Simulation summary

Task: estimate the B3LYP-D4/C-PCM with no outer waters result for [Zn(C₅H₇O₂)(OH)(H₂O)₃] in water (octahedral, singlet, ligand bound by 2 carbonyl O; ligand, in any protonation state: acetylacetonate).
Answer: shortest bond length from Zn to the ligand's carbonyl O 2.042 Å, longest bond length from Zn to the ligand's carbonyl O 2.074 Å, Zn–O distance to the hydroxido ligand 1.954 Å, shortest Zn–OH2 bond length 2.269 Å and greatest zinc–oxygen bond length to an aqua ligand 2.287 Å